formula	case	theory	remark	quadrupole coupling C_Q of ¹⁷O [MHz]
non-crystalline In–Ga–Zn oxide with [In]:[Ga]:[Zn] = 1:4:1	O atom (bonded to 1 In and 2 Ga; 3.93 Å from the defect) at an O vacancy (charge 0; the missing O was bonded to 1 In and 2 Ga; nearest metals Ga at 1.8 Å, In at 1.8 Å, Ga at 2.6 Å, Ga at 3.3 Å and Ga at 3.3 Å)	HSE06 on r²SCAN geometries	such values missed their lab check; a learned potential made the glass	6.32